Simulation summary

At the LAK level, ordered InSb0.2As0.8 (I4/mmm) (remark: doubtful: it includes the strain energy of another functional's geometry) shows an E_form of -0.02 eV/atom. At the r²SCAN+D3(BJ)-ATM level, Ge2MoTi2 (P4/mbm) shows a volume per atom of 15.4 A^3/atom. At the PBEsol level, ScAl2N3 (Amm2) shows a theoretical band gap of 1.93 eV. According to HISS+SOC, Cu6Ga (R-3m) has a volume per atom of 12.3 A^3/atom. At the SCAN level, Pt2SSe5Ti (P3m1) shows an electronic density of states near the Fermi level (within about 0.2 eV) of 0.135 states/eV per atom. According to PET-OMat-S (machine-learned potential), Lu2S2Te (Immm) (remark: without LO-TO splitting) has a highest phonon wavenumber at q = 0 (without LO–TO splitting) of 308 cm-1. According to rev-vdW-DF2, PF3 (Ama2) (+0.75% biaxial strain in the (100) plane) has a me* of 2.12 m_0. At the evGW@r²SCAN level, O11Sc2Si4 (P-1) (-1.6% [100] uniaxial strain) shows a theoretical minimum direct band gap of 8.292 eV.